Simulation summary

Ag₂InTe₄Y [P222₁], 2:2 superlattice / PBE / volume per atom 37.0 Å³/atom
GePbPd₂ [Pmn2₁] / PET-OMat-S (machine-learned potential) / volume per atom 19.3 Å³/atom
NiPd₂PtSi₄ [P1̄], 2:2 superlattice / PBE / volume per atom 14.5 Å³/atom
CdHg₂S₄Zn [P3m1], 1:1 superlattice / Stillinger-Weber (force field) / volume per atom 23.6 Å³/atom